First-principles data

crystal & symmetry & case & functional & remark & result \\
\hline
rock-salt MgO & - & vacancy on the Mg sublattice, charge +2, spin 2, about D4h symmetry, nucleus: O with 5 Mg at 2.13 to 2.25 Å, with the most spin, mean of 4 alike & HSE06 hybrid DFT & HSE06, which gave the structure, may spread the hole too far & principal ¹⁷O hyperfine value (smallest in size) 16.1 MHz; principal ¹⁷O hyperfine value (middle in size) 17.7 MHz; principal ¹⁷O hyperfine value (largest in size) -67.4 MHz; core-polarization part of the isotropic ¹⁷O hyperfine coupling 24.1 MHz \\
amorphous InGaZnO4 (cooled at 3 K/ps) & - & Ga atom (bonded to 4 O; 2.61 Å from the defect) at an O vacancy (charge 0; the missing O was bonded to 2 Ga and 1 Zn; nearest metals Zn at 1.4 Å, Ga at 1.6 Å, Ga at 2.6 Å, Ga at 3.2 Å and Zn at 3.5 Å) & r2SCAN meta-GGA & such values missed their lab check; a learned potential made the glass & quadrupole coupling C_Q of ⁷¹Ga 24.8 MHz; field-gradient asymmetry η 0.75 \\
Cu₂O(100) with 5.6 bridging OH/nm² (model of native copper oxide) & - & reaction MoF6 → MoF5* + F*, 1.43 nm² cell & r2SCAN+rVV10 & - & Bader charge of the reacting Cu atom at the transition state 0.70 e; Bader charge of the reacting O atom at the transition state -1.17 e; Bader charge of the reacting Mo atom at the transition state 2.83 e; Bader charge of the reacting F atom at the transition state -0.80 e \\
cluster of 3 Zn atoms on the bare monoclinic HfO₂(1̄11) surface & - & lowest flat-lying form & r2SCAN+rVV10 & - & shortest Zn-Zn distance within the cluster 2.42 Å; shortest distance to a surface O atom 1.95 Å; net Bader charge on the cluster 0.33 e; net Hirshfeld spin moment on the cluster 0.0 μB; adhesion energy against the free cluster frozen in this shape (positive if bound) 2.28 eV \\
wurtzite-structure GaN with 8.33% of its cation sites occupied by Y & - & (0001) film at -2% biaxial strain, one quasi-random Ga44Y4N48 cell & DFT (PBEsol) & the same calculation in HSE06 missed its lab check & calculated band gap (counting any defect levels) 2.0 eV \\
wurtzite ZnO & P6₃mc & complex of a H interstitial defect and N incorporated on the O sublattice, charge 0, Cs symmetry, local vibrational mode: the 3rd highest of 3, a bend or wag of H across its bond to N & r2SCAN meta-GGA & - & isotope shift of the harmonic wavenumber (¹⁵N in place of ¹⁴N at the defect's N) -0.8 cm-1 \\
gas-phase dissociative electron attachment e⁻ + Pt(MeCp)Me3 → Pt(MeCp)Me2 + CH3⁻ & - & - & B2GP-PLYP-D3(BJ)//ωB97X-D3(BJ) & not checked against measurements & thermochemical threshold energy at 0 K 2.35 eV \\
Ti2InC & P63/mmc & (11-20) top surface, current in that plane and perpendicular to [1-100], single crystal with fully diffuse surfaces & r2SCAN + a Boltzmann size-effect model & not checked against measurements; its bulk resistivity comes from a calculation that missed its lab check & thin-film resistivity at 295 K (5 nm thick) 87.9 μΩ cm; thin-film resistivity at 295 K (10 nm thick) 69.7 μΩ cm; thin-film resistivity at 295 K (20 nm thick) 57.9 μΩ cm \\